DFT results

beta-Si3N4 in P63/m, Mg on Si's site next to a vacancy of N, charge 0, spin 1/2, on the N site with 3 Si at a mean 1.73 Å, about Cs symmetry, nucleus: Si with 3 N at 1.69 Å, with the most spin | PBEsol on HSE06 geometries (remark: this charge is never the stable one) | net spin within the atom's Voronoi cell 0.243 electrons
Si (elemental silicon), C_i–Sb_Si pair, charge +2, spin 1/2, about Cs symmetry, nucleus: Si with 4 Si at 2.33 to 2.36 Å, 3.36 Å from the atom with the most spin, mean of 2 alike | hybrid DFT (HSE06) | net spin within the atom's Voronoi cell 0.036 electrons | s-orbital spin population in the atom's PAW sphere 0.003 electrons | PAW-sphere p spin population of the atom 0.015 electrons | d-projected spin magnetization within the atom's PAW sphere 0.001 electrons